First-principles data

[r2SCAN+U] FeRhO₃ (P6₃/mmc): energy above competing phases = 46 meV/atom
[r2SCAN+rVV10] NiN₂O₂F₄ (C2/m): energy above competing phases = 29 meV/atom
[r²SCAN] Zr₆Ta₂NbC₂N₇ (P6₃mc): energy above competing phases = 36 meV/atom, states at Fermi level = 0.22 per eV per atom
[r2SCAN+rVV10] Ti₃NbP₅ (P3m1): energy above competing phases = 39 meV/atom, cohesive energy = 5.48 eV/atom, states at Fermi level = 0.33 per eV per atom
[r²SCAN] ordered Sn₀.₆Ge₀.₄ (P3̄): energy above competing phases = 47 meV/atom, cohesive energy = 3.46 eV/atom, states at Fermi level = 0.17 per eV per atom
[r²SCAN] AuMoN (P3̄): energy above competing phases = 54 meV/atom, cohesive energy = 4.92 eV/atom, states at Fermi level = 0.25 per eV per atom
[r2SCAN+rVV10] YSnVS₅ (P2₁/m): energy above competing phases = 51 meV/atom, states at Fermi level = 0.08 per eV per atom
[r²SCAN] Be₂GaAl₅Si₂N₁₀ (P2₁): energy above competing phases = 30 meV/atom
[r2SCAN+rVV10] Ag₂CdAt₄ (I4̄2m) (remark: with spin-orbit coupling): energy above competing phases = 50 meV/atom
[r2SCAN+rVV10] Ta₂Bi₂O (P1): energy above competing phases = 93 meV/atom, cohesive energy = 5.73 eV/atom, states at Fermi level = 0.48 per eV per atom
[r2SCAN+rVV10] ScAg₃Sb₂ (P4mm): energy above competing phases = 29 meV/atom, states at Fermi level = 0.25 per eV per atom
[r²SCAN] Zr₅Al₃C₂ (Cmcm): energy above competing phases = 34 meV/atom, cohesive energy = 6.15 eV/atom, states at Fermi level = 0.31 per eV per atom
[r²SCAN] Cd₇CoCr₂₂S₄₀ (Cm): energy above competing phases = 32 meV/atom
[r²SCAN] Y₆O₈(O₂) (C2/m): energy above competing phases = 53 meV/atom, cohesive energy = 6.90 eV/atom
[r2SCAN+U] CaZn₃Fe₈O₁₆ (C2): energy above competing phases = 27 meV/atom
[r2SCAN+rVV10] NaMgAlIrO₆ (P312) (remark: with spin-orbit coupling): energy above competing phases = 141 meV/atom